According to rev-vdW-DF2, solid C3H9B3Cl9N3Si3 (SMILES Cl[Si](Cl)(Cl)CB1NB(C[Si](Cl)(Cl)Cl)NB(C[Si](Cl)(Cl)Cl)N1) (2 formula units per primitive cell of the R3c molecular crystal) (remark: this method missed its lab check on differences between like compounds; melting and decomposition are ignored; this functional's sublimation energies depend on the pseudopotentials) has a log10 vapour pressure (Pa) at 25 °C of -8.0, a log10 vapour pressure (Pa) at 150 °C of -0.2, a log10 vapour pressure (Pa) at 200 °C of 1.8, a log10 vapour pressure (Pa) at 250 °C of 3.3 and a sublimation point at 1 Torr of 484 K.

At the r2SCAN+rVV10//rev-vdW-DF2 level, solid Pd(C8H11O2)2 (C8H11O2 has SMILES CC(=O)C1=C([O-])CCCC1) (molecular crystal, space group Pbca, 4 formula units per primitive cell) (remark: the same calculation in rev-vdW-DF2 missed its lab check on differences between like compounds; melting and decomposition are ignored) shows a log10 vapour pressure (Pa) at 25 °C of -12.1, a log10 vapour pressure (Pa) at 225 °C of -0.2, a log10 vapour pressure (Pa) at 275 °C of 1.4, a log10 vapour pressure (Pa) at 325 °C of 2.8 and a sublimation point at 1 Torr of 573 K.

According to r2SCAN+rVV10//rev-vdW-DF2, ZnBr2 (solid) (framework phase, space-group symmetry I41/acd, 16 f.u. in the primitive cell) (remark: the same calculation in rev-vdW-DF2 missed its lab check on differences between like compounds; melting and decomposition are ignored) has a log10 vapour pressure (Pa) at 25 °C of -11.7, a log10 vapour pressure (Pa) at 250 °C of -0.9, a log10 vapour pressure (Pa) at 300 °C of 0.4, a log10 vapour pressure (Pa) at 350 °C of 1.4 and a sublimation point at 1 Torr of 663 K.

According to r2SCAN-D4//rev-vdW-DF2, solid Li2(hmds)2(C4H10O)2 (C4H10O has SMILES CCOCC) (molecular crystal, space group P-4n2, 2 formula units per primitive cell) (remark: the same calculation in rev-vdW-DF2 missed its lab check on differences between like compounds; melting and decomposition are ignored; this method overstates metal-organics' vapor pressures, on average over tenfold; a very soft mode may overstate the entropy and pressure) has a log10 vapour pressure (Pa) at 25 °C of -4.2, a log10 vapour pressure (Pa) at 125 °C of 1.5, a log10 vapour pressure (Pa) at 175 °C of 3.4, a log10 vapour pressure (Pa) at 225 °C of 4.9 and a sublimation point at 1 Torr of 413 K.

According to r2SCAN-D4//rev-vdW-DF2, solid Pt(C9H5F5NO)2 (C9H5F5NO has SMILES [O-]C(=Cc1ccccn1)C(F)(F)C(F)(F)F) (molecular crystal, P21/c symmetry, primitive-cell Z = 2, hypothetical structure with the Pd analogue as template) (remark: the same calculation in rev-vdW-DF2 missed its lab check on differences between like compounds; melting and decomposition are ignored; this method overstates metal-organics' vapor pressures, on average over tenfold) has a log10 vapour pressure (Pa) at 25 °C of -6.8, a log10 vapour pressure (Pa) at 150 °C of 0.9, a log10 vapour pressure (Pa) at 200 °C of 2.8, a log10 vapour pressure (Pa) at 250 °C of 4.3 and a sublimation point at 1 Torr of 455 K.

According to r2SCAN+rVV10//rev-vdW-DF2, solid Ba(C14H23)2(thf) (C14H23 has SMILES CC(C)c1cc(C(C)C)c(C(C)C)[cH-]1) (molecular crystal, C2/c symmetry, primitive-cell Z = 2, hypothetical structure with the Sr analogue as template) (remark: the same calculation in rev-vdW-DF2 missed its lab check on differences between like compounds; melting and decomposition are ignored) has a log10 vapour pressure (Pa) at 25 °C of -12.0, a log10 vapour pressure (Pa) at 200 °C of 0.1, a log10 vapour pressure (Pa) at 250 °C of 2.0, a log10 vapour pressure (Pa) at 300 °C of 3.6 and a sublimation point at 1 Torr of 526 K.

At the r2SCAN+rVV10//rev-vdW-DF2 level, solid Bi(iPr)3 (molecular crystal, space group Pc, 2 formula units per primitive cell) (remark: the same calculation in rev-vdW-DF2 missed its lab check on differences between like compounds; melting and decomposition are ignored; the crystal's vibrations may need more k-points) shows a log10 vapour pressure (Pa) at -25 °C of -1.2, a log10 vapour pressure (Pa) at 25 °C of 1.7, a log10 vapour pressure (Pa) at 75 °C of 3.7 and a sublimation point at 1 Torr of 307 K.